Computed values

r²SCAN gives an In atom (neighbours O at 2.09, 2.11, 2.15, 2.23 and 2.25 Å; nearest metal Zn at 3.19 Å; 4.91 Å from the defect) at an O vacancy holding one H (charge 0; as H on metal; the missing O was bonded to 1 In and 2 Ga; nearest metals Ga at 1.7 Å, Ga at 1.9 Å, In at 2.4 Å, Ga at 3.4 Å and Zn at 3.5 Å) in amorphous In-Ga-Zn oxide (In:Ga:Zn = 1:4:1) (remark: a learned potential made the glass; it may ionize in a larger cell; this form is never the stable one in HSE06) a net s spin on the atom (in its PAW sphere) of 0.008 electrons, a net p spin on the atom (in its PAW sphere) of 0.001 electrons and a net d spin on the atom (in its PAW sphere) of 0.002 electrons.
r2SCAN on HSE06 geometries predicts that an Au_Si-Se_Si pair in diamond cubic elemental silicon in Fd3̄m, cubic (charge 0, spin 1/2, about Cs symmetry, nucleus: Si with 4 Si at 2.35 to 2.36 Å, 5.82 Å from the atom with the most spin, mean of 2 alike) (remark: sensitive to the k-mesh; the isotropic part lacks core polarization) has an isotropic ²⁹Si hyperfine coupling a of -11.8 MHz and an axial ²⁹Si hyperfine coupling b (A∥ = a + 2b) of -2.08 MHz.
r²SCAN predicts that an In atom (neighbours O at 2.11, 2.13, 2.14, 2.14 and 2.18 Å; nearest metal Zn at 3.14 Å; 4.79 Å from the defect) at an O vacancy holding one H (charge 0; as H on metal; the missing O was bonded to 2 In and 1 Zn; nearest metals In at 2.1 Å, In at 2.2 Å, Zn at 2.8 Å, In at 3.5 Å and Zn at 3.7 Å) in amorphous In-Zn oxide (In:Zn = 2:1) (remark: not checked against measurements; a learned potential made the glass; it may ionize in a larger cell; this method's Ga and In couplings were 30 to 70% too small in two measured radicals; the isotropic part lacks core polarization; this form is never the stable one in HSE06) has an isotropic ¹¹⁵In hyperfine coupling of 91.5 MHz, a principal ¹¹⁵In hyperfine value (smallest in size) of 90.8 MHz, a principal ¹¹⁵In hyperfine value (middle in size) of 91.2 MHz and a principal ¹¹⁵In hyperfine value (largest in size) of 92.6 MHz.
LAK on r2SCAN geometries gives InN (P63mc) with C on 2.78% of the In sites (8.9×10²⁰ cm⁻³) (periodic array of neutral dopants, at the undoped r2SCAN lattice, site symmetry m, no spin-orbit coupling) (remark: not checked against measurements) a Fermi level above the conduction band edge of 1.434 eV.
r2SCAN on r2SCAN+rVV10 geometries predicts that a free-standing (001) film of 6 cation layers cut from polar orthorhombic (Pca21) ZrO2 (polar axis c, 1×2 cell, with 2 × (OH⁻ added on the positive face and H⁺ added on the negative face), doped with 1 Y for Zr and 1 interstitial H per 53 Å² cell, dopants in the middle layers) (remark: not checked against measurements) has a solution energy (taking up bixbyite Y2O3 and H2O and giving off monoclinic ZrO2) of -0.127 eV per Y.
LDA on r2SCAN+rVV10 geometries predicts that a substrate-free ZrO₂ film with a thickness of 2 cation layers, cut parallel to the (010) plane of the polar Pca21 crystal (P ∥ c, 2 H₂O(ads) per face, 27 Å² cell) (remark: the same calculation in r2SCAN+rVV10 missed its lab check; the bare film is only metastable) has an energy change from the bare film (per H2O taken up, negative if favorable) of -1.850 eV.
ωB97M-V//ωB97X-D3(BJ) predicts that gaseous La(SiMe3)Cl2 (name: dichloro(trimethylsilyl)lanthanum) has a change in the cation's energy on relaxing from the neutral's geometry of -0.82 eV and a change in the anion's energy on relaxing from the neutral's geometry (the anion is rearranged) of -0.43 eV.
r2SCAN+rVV10 with spin–orbit coupling predicts that P-for-Cl substitution in a freestanding monolayer of BiOCl (remark: depends on the cell's size; the same atoms are lower as another defect; one charge is never the lowest in HSE06 (negative U); such values missed their lab check) has a transition level above valence band (+1/0) of 1.48 eV, a transition level below conduction band (+1/0) of 1.37 eV and a transition level relative to the vacuum level (+1/0) of -6.26 eV.
RPBE//rev-vdW-DF2 gives the reaction Ni(dmap)2* → Ni(dmap)* + dmap* on Ni/Si-terminated NiSi(111) precovered with 13.0 Si per nm² (1.54 nm² cell, dmap: 1-dimethylamino-2-propoxide) (remark: the surface itself rearranges; the search may have missed a lower arrangement of the layer) a reverse activation barrier from the separately adsorbed products of 3.54 eV.
LAK on r2SCAN geometries predicts that an O atom (bonded to 2 Ga and 1 Zn; 3.97 Å from the defect) at an O vacancy (charge 0; the missing O was bonded to 3 Ga; nearest metals Ga at 1.4 Å, Ga at 1.5 Å, Ga at 2.8 Å, Ga at 3.4 Å and Ga at 3.6 Å) in a-GaZnO (Ga:Zn = 2:1) (remark: such values missed their lab check; a learned potential made the glass; includes a lasting rearrangement of the glass) has a quadrupole coupling C_Q of ¹⁷O of 4.52 MHz.
r2SCAN on r2SCAN+rVV10 geometries gives one CO2 molecule in BSG dielectric containing four boron atoms per 15 silicon atoms (represented by Si₃₀B₈O₇₂) (at one cell's bottleneck, in a ring of 6 Si, 2 B and 8 O atoms, centred 1.98 Å from the nearest atom of the undisturbed glass, closest contact C to O 2.32 Å) (remark: not checked against measurements; the glass is a bond-switching model) a barrier to permeation (highest point of the easiest path through the glass, relative to the free gas) of 1.06 eV and a barrier to diffusion (highest point of the easiest path through the glass, relative to the lowest site) of 1.29 eV.
HSE gives a normal Ge-Ge bond close to the Ge(001)/GeO₂ interface in model 2 (0.3 Å into the Ge from interface 1, at a site bonded to 3 Ge + 1 O) (remark: one site in one model; one charge is only metastable; this method missed its lab check) a transition level above valence band of Ge (+2/0) of -0.91 eV, a transition level below conduction band of Ge (+2/0) of 1.57 eV, a transition level above valence band of amorphous GeO2 (+2/0) of 2.32 eV and a transition level below conduction band of amorphous GeO2 (+2/0) of 2.86 eV.